First-principles data

Crystal  Symmetry  Method  Result
CuAlSeS  Cc  DFT (r2SCAN)  elastic constant (C44) 48.2 GPa; elastic constant (C55) 48.2 GPa; elastic constant (C66) 22.6 GPa; elastic constant (C15) -0.9 GPa; elastic constant (C25) 1.9 GPa; elastic constant (C35) 0.3 GPa
praseodymium(III) formate  R3m  DFT (r2SCAN)  elastic constant (C11) 130 GPa; elastic constant (C12) 67.5 GPa; elastic constant (C13) 52.4 GPa; elastic constant (C33) 125 GPa; elastic constant (C44) 31.4 GPa; elastic constant (C14) -9.7 GPa
SrMg3(CO3)4  R32  DFT (r2SCAN)  elastic constant (C11) 212 GPa; elastic constant (C12) 101 GPa; elastic constant (C13) 62.1 GPa; elastic constant (C33) 124 GPa; elastic constant (C44) 38.3 GPa; elastic constant (C14) 21.6 GPa
MnScF7  P21  r²SCAN+U and HSE06  elastic constant (C11) 81.2 GPa; elastic constant (C12) 26.5 GPa; elastic constant (C13) 25.4 GPa; elastic constant (C22) 99.8 GPa; elastic constant (C23) 27.9 GPa; elastic constant (C33) 139 GPa